Computed values

| formula | space group | theory | remark | heat of formation [eV atom⁻¹] |
|---|---|---|---|---|
| Na5LiCl4Br2 | C2 | DFT-LDA | - | -2.00 |
| monoclinic TiTa₂VO₈ | P2/m | DFT (PBE) | - | -2.77 |
| orthorhombic VW₂NbS₈ | Pmm2 | optB88-vdW | doubtful: it includes the strain energy of another functional's geometry | -1.03 |
| hexagonal LaThRu₆B₄ | P6/mmm | rev-vdW-DF2 | doubtful: it includes the strain energy of another functional's geometry | -0.46 |